Within DD-RSH-CAM, Ta on Ge's site in GeSi3 (P-4m2) (an ordered alloy) (remark: this method missed its lab check on levels) is found to have a classical electron capture barrier for charge state +1 of 0.07 eV.